Li2AlGe (space group F-43m) was studied in DFT-PBE, where its formation enthalpy equals -0.15 eV/atom.

Within DFT-r2SCAN, CeFeB$_2$ (space group Pnma) is found to have a formation enthalpy of -0.36 eV/atom.

Rb$_3$CuZrS$_4$ (space group P2$_1$) was studied in DFT-r2SCAN, where its formation enthalpy equals -1.41 eV/atom.

anhydrous cadmium sulfate (space group I-4) was studied in DFT-r2SCAN, where its formation enthalpy equals -1.45 eV/atom. In experiments on CdSO4 (Pmn21), the formation enthalpy is -926.17 kJ/mol (298 K).